First-principles data

* amorphous Al₂O₃ with 7.2 OH/nm², reaction Mo(CO)6 → Mo(CO)5* + CO at a full inhibitor layer of butanoic acid (bound by nPrCOOH + OH* → C4H7O2* + H2O; 4.5 per nm²), less one molecule per cell,, 1.11 nm² cell: HSE06-D3(BJ)//r2SCAN+rVV10 (remark: not checked against measurements; an unconfirmed saddle; one patch of a glass that a learned potential made; the reference layer relaxed to a lower form; the slab has a lower form) transition-state energy (relative to the separated reactants) 1.25 eV, activation barrier (from the adsorbed state) 2.13 eV
* elementary step Co(CH₂CHCH₂)* → Co(CH₂CHCH)* + H* at the Al/Co-terminated (110) surface of CoAl: optB88-vdW//rev-vdW-DF2 (remark: this method puts whole depositions too far uphill; the program warned about an electronic state) reaction energy (each species adsorbed separately) 0.12 eV
* the gas-phase dissociation Mo(NtBu)(OH)⁻ → Mo(OH)⁻ + NtBu: ωB97M-V//ωB97X-D3(BJ) (remark: not checked against measurements) dissociation energy at 0 K 4.98 eV
* Mo, V_Mo-Zn_Mo, in the lowest form on its migration path: DFT (PBEsol) (remark: this method missed its lab check) lowest principal value of the elastic dipole (positive if it expands the crystal) -14.2 eV, middle principal value of the elastic dipole (positive if it expands the crystal) -12.4 eV, highest principal value of the elastic dipole (positive if it expands the crystal) -12.4 eV
* Hg₇K₂ (space group #164), r2SCAN structure: r2SCAN with spin–orbit coupling mean Fermi velocity 7.36 ×10⁵ m/s
* adsorbed Ir(CO)₃ on Ir(211): optB88-vdW//rev-vdW-DF2 (remark: the same calculation in rev-vdW-DF2 missed its lab check) formation energy (against Ir(s), CH4(g), H2O(g) and H2(g)) 2.27 eV
* rutile TiO₂ with 1.7 substitutions per nm² (2 F for one O) on its originally clean (110) facet, reaction O(surface) + 2 HF(g) → 2 F(surface) + H2O(g), 1.15 nm² cell: RPBE//r2SCAN+rVV10 (remark: not checked against measurements; a rebuilt layer, which a real surface needn't reach; sensitive to the slab's thickness) mean reaction energy (from zero up to this coverage) -1.44 eV, mean reaction energy (from 0.9 per nm² up to this coverage) -1.38 eV
* clean Ru(0001), (ethylcyclopentadienyl)(pyrrolyl)ruthenium adsorbed on a full inhibitor layer of bis(dimethylamino)dimethylsilane (bound by SiMe2(NMe2)2 → SiC6H17N2* + ½ H2; 1.9 per nm²), 1.57 nm² cell: transition-state theory on rev-vdW-DF2//r2SCAN+rVV10 (remark: not checked against measurements; it binds more strongly between the inhibitors; rates may be too high at low temperature; with estimated vibrations) Arrhenius activation energy of molecular desorption (250 °C) 0.53 eV, log10 of the rate constant of molecular desorption in s⁻¹ (150 °C) 11.7, log10 of the rate constant of molecular desorption in s⁻¹ (250 °C) 12.9
* gaseous Zr(NMe2)(OH)2, name: (dimethylamido)dihydroxozirconium: ωB97M-V//ωB97X-D3(BJ) (remark: more diffuse functions might bind the anion more) Zr 5s share of the extra electron's orbital in the relaxed anion 47 %, Zr 4d share of the extra electron's orbital in the relaxed anion 41 %, share of the extra electron's orbital in the relaxed anion that lies outside the free atoms' occupied shells 11 %, root-mean-square radius of the extra electron's orbital in the relaxed anion 2.6 Å
* amorphous SiO₂ with an OH coverage of 4.1 nm⁻², etch step (*O)3Si(OH) + H2O(g) → (*O)2Si(OH)2 + *OH (H2O breaking the Si-O back bond), at a site where one Si atom starts bonded to O at 1.60, O at 1.63, O at 1.64, O at 1.64 Å, 1.45 nm² cell: ωB97M-V//r2SCAN+rVV10 with a CCSD(T) cluster correction (remark: not checked against measurements; one patch of a glass that a learned potential made; one site of one small amorphous model; the surface is metastable, as it has a lower form) adsorption energy before reaction (negative if bound) -0.57 eV, reaction energy (from the separated reactants to the product) -0.85 eV
* B2 BePd (space group #221): DFT (PBEsol) (remark: not checked against measurements; the lattice has imaginary phonons at 295 K in one or more functionals) ballistic conductance per area (across the (001) plane) 0.928 ×10¹⁵ S/m², ballistic conductance per area (across the (110) plane) 0.915 ×10¹⁵ S/m², ballistic conductance per area (across the (111) plane) 0.946 ×10¹⁵ S/m², ballistic conductance per area (mean over all planes) 0.930 ×10¹⁵ S/m²
* H-terminated Si(111) (one H per top Si atom) with 2.6 H per nm² replaced by Cl, 1.15 nm² cell: r2SCAN+rVV10 mean Bader charge before the modification (surface Si bonded to 1 Cl of the added atoms) 0.67 e, mean Bader charge after the modification (surface Si bonded to 1 Cl of the added atoms) 0.58 e, mean length of the intact back bonds to Si before the modification (surface Si bonded to 1 Cl of the added atoms) 2.346 Å, mean length of the intact back bonds to Si after the modification (surface Si bonded to 1 Cl of the added atoms) 2.346 Å
* gaseous PH2(OtBu), name: (tert-butoxy)phosphine: PBE0-D3(BJ)//ωB97X-D3(BJ) (remark: not checked against measurements) vertical ionization energy 9.30 eV, adiabatic ionization energy 8.23 eV
* cassiterite (SnO₂), vacancy-mediated Ti diffusion on the Sn sublattice, path: the lowest for long-range travel along one line, charge -4: HSE06 hybrid DFT (remark: not checked against measurements) lowest principal value of the saddle's elastic dipole less the ground state's orientation average (positive if it expands the crystal) -10.5 eV, middle principal value of the saddle's elastic dipole less the ground state's orientation average (positive if it expands the crystal) -2.5 eV, highest principal value of the saddle's elastic dipole less the ground state's orientation average (positive if it expands the crystal) 17.2 eV
* amorphous In-Ga-Zn oxide (In:Ga:Zn = 10:1:1), O atom (bonded to 4 In; 3.74 Å from the defect) at interstitial H (charge +1; as a hydroxyl; nearest metals In at 2.6 Å, In at 2.6 Å, In at 3.0 Å, In at 3.1 Å and In at 3.2 Å): HSE06 on r2SCAN geometries (remark: such values missed their lab check; a learned potential made the glass; includes a lasting rearrangement of the glass) quadrupole coupling C_Q of ¹⁷O 1.18 MHz
* polar orthorhombic (Pca21) HfO2 with La on 6.25% of the cation sites and Ta on 6.25% of the cation sites, (001) film at -2% biaxial strain, one quasi-random Hf28La2Ta2O64 cell, single domain, axis 1 the long one and 3 along the polarization as counted from fluorite: r2SCAN+rVV10 (remark: not checked against measurements) piezoelectric constant d33,f of a clamped film (along its normal) -2.49 pm/V
* TaSi₂ (space group #180), Au diffusion via vacancies, on Ta's site, paired with a vacancy of Ta, rich limits set by the pure elements or spontaneous vacancies, ignoring other compounds: optB86b-vdW on r2SCAN geometries (remark: the same calculation in r2SCAN missed its lab check; an upper bound; diffusion in real samples may be far faster) activation energy of diffusion with equilibrium vacancies (Ta-rich) 7.99 eV, activation energy of diffusion with equilibrium vacancies (Si-rich) 6.63 eV
* amorphous InGaZnO4 of low density (5.24 g/cm³), O atom (bonded to 2 In and 2 Ga; to 2 In and 1 Ga without the defect; 2.82 Å from the defect) at an O vacancy holding two H (charge +2; as one H on metal and a hydroxyl; the missing O was bonded to 1 In, 1 Ga and 1 Zn; nearest metals Ga at 1.6 Å, Zn at 2.0 Å, Zn at 3.0 Å, In at 3.0 Å and In at 3.6 Å): r2SCAN meta-GGA (remark: not checked against measurements; a learned potential made the glass; without the cell's charged background, about 0.2 eV higher per unit of positive charge; with the core hole its sign may differ) initial-state O 1s binding-energy shift (relative to its element's mean in the defect-free film) 0.32 eV, initial-state O 1s binding-energy shift (relative to the same atom without the defect) 0.40 eV
* Si DB backed by three Si atoms near the Si(001)/SiO₂ interface, 0.7 Å into the Si from interface 2, total charge +1, reaction: Si-H + H in a bond of the channel → bare Si + H2: r2SCAN + transition-state theory with a kT/h prefactor (remark: one path at one site in one model; the same calculation in HSE06 missed its lab check) log10 of the zero-point-corrected reverse rate per second (at 125 °C) 8.1, log10 of the zero-point-corrected reverse rate per second (at 400 °C) 10.3
* a free-standing (-111) film of 6 cation layers cut from monoclinic (P21/c) HfO2, bare, doped with 1 La for Hf and 1 F for O per 44 Å² cell, dopants in the second cation layer: r2SCAN+rVV10 (remark: not checked against measurements) mean effective coordination number of La 6.7, mean bond length of La 2.360 Å, mean Bader charge of La 2.14 e, mean number of cations bound to F 3, mean bond length of F 2.250 Å, mean Bader charge of F -0.78 e
* amorphous form of Ga₂O₃, H atom (neighbours Ga at 1.62 Å (which has 4 O), Ga at 1.83 Å (4 O); nearest O at 2.58 and 2.58 Å) at an O vacancy holding two H (charge 0; as two H on metals; the missing O was bonded to 3 Ga; nearest metals Ga at 1.8 Å, Ga at 1.8 Å, Ga at 2.5 Å, Ga at 3.1 Å and Ga at 3.5 Å): HSE06 on r2SCAN geometries (remark: such values missed their lab check, which had only other elements; a learned potential made the glass) quadrupole coupling C_Q of ²H 0.090 MHz, field-gradient asymmetry η 0.13
* elementary step *MoI₃ → *MoI₂ + *I on tetragonal-phase MoSi₂(110) with mixed Mo/Si termination: RPBE//rev-vdW-DF2 (remark: this method puts whole depositions too far uphill) reaction energy (each species adsorbed separately) 0.21 eV
* perovskite KNbO3, (001) film at -3% biaxial strain, space group P4mm, pseudocubic axes a ≤ b: DFT (PBEsol) (remark: the same calculation in r2SCAN+rVV10 missed its lab check; the cell is polar, so this may be a frozen ferroelectric's response; r2SCAN+rVV10 missed a lab check of how strain shifts anatase's soft mode) soft-mode frequency along a 133 cm-1, soft-mode frequency along b 133 cm-1, soft-mode frequency along c 180 cm-1, soft-mode share of the ionic permittivity along a 0.89, soft-mode share of the ionic permittivity along b 0.89, soft-mode share of the ionic permittivity along c 0.21
* SnNb3S6 (space group P6322), r2SCAN structure: LAK + Boltzmann transport with a constant mean free path (remark: the same calculation in r2SCAN missed its lab check; so anisotropic that a polycrystal's value can lie far from the mean) ordinary weak-field Hall coefficient at 295 K (negative if electron-like) (field along a) 8.49 ×10⁻¹⁰ m³/C, ordinary weak-field Hall coefficient at 295 K (negative if electron-like) (field along c) 15.8 ×10⁻¹⁰ m³/C, ordinary weak-field Hall coefficient at 295 K (negative if electron-like) (averaged over directions) 10.9 ×10⁻¹⁰ m³/C